Simulation summary

Formula  Space group  System  Theory  Result
HfTiTa₆Si₄  Amm2, orthorhombic  -  hybrid DFT (HSE06)  bulk modulus 212 GPa
CaMgTl₂Br₆  R3̄, rhombohedral  -  DFT (r2SCAN)  mean electron mass 0.60 electron masses
La3RuZn2  P4/mmm  -  DFT (PBEsol)  volume 24.0 Å³ per atom
ZrTiC  C2/m, monoclinic  -  PBEsol+DMFT  largest lasting moment of a d shell in the paramagnet 0.110 μB; largest instantaneous moment of a d shell 1.554 μB; mass enhancement of the quasiparticles 1.079
Sr₃Zn₂P₄  C2/m, monoclinic  with the lattice vectors of Ba₃Zn₂P₄  hybrid DFT (HSE06)  computed smallest direct gap 0.527 eV
In3P2As  C222  -  PET-OMAD-S (machine-learned potential)  energy of formation -0.20 eV per atom
Ruddlesden-Popper Ba2SnO4  I4/mmm  -1.6% biaxial strain in the (001) plane  PET-OMat-S (machine-learned potential)  energy relative to the unstrained cell 4.980 meV/atom; mean in-plane stress, positive in tension -2.997 GPa
Nb₃V₃Ir₂  R32, rhombohedral  -  WC  density of states within about 0.4 eV of the Fermi level 0.871 states/eV per atom